DFT results

Sm2Ti2O5S2 (space group I4/mmm), niobium substituting for titanium (Nb_Ti), Δμ at the growth limit of lowest defect ΔH_f by r²SCAN with HSE06 band edges (remark: further charges may be stable) => defect formation enthalpy with the Fermi energy at midgap -0.40 eV
Ge(SeO3)2 (space group Pa-3), aluminum substituting for germanium (Al_Ge), Δμ at the growth limit of lowest defect ΔH_f by r²SCAN with HSE06 band edges => defect formation enthalpy with the Fermi energy at midgap 0.17 eV